Computed values

N4 Nb1 Ru1 V2 (P3m1) by DFT (PBEsol) → bulk modulus 341 GPa
Cd1 S7 Zn6 (R3m) by PBE0 → bulk modulus 73 GPa
TiNi5 (Cmmm) by SevenNet-l3i5 (machine-learned potential) → bulk modulus 184 GPa
Bi4 K1 Mg4 Rb3 (I4mm) by PET-MAD-S 1.6 (machine-learned potential) → bulk modulus 20 GPa
TiAgAl (Immm) by DFT (PBEsol) → bulk modulus 122 GPa
MgGeN2 (R-3m) by PET-OMAD-S (machine-learned potential) → bulk modulus 193 GPa
S4 W1 Zr1 (Cm) by rVV10 → bulk modulus 49 GPa
Au1 C1 Nb2 (P6₃/mmc) by PET-OMAD-S (machine-learned potential) → bulk modulus 189 GPa
Sn7Se5Te2 (R-3m) by PET-MAD-S 1.6 (machine-learned potential) → bulk modulus 45 GPa
C3 N1 Ti4 (Pm-3m) by BEEF-vdW → bulk modulus 257 GPa
Mg6 O7 Zn1 (Immm) by DFT (PBEsol) → bulk modulus 165 GPa
Pt1 Ta1 (P4/mmm) by HISS → bulk modulus 282 GPa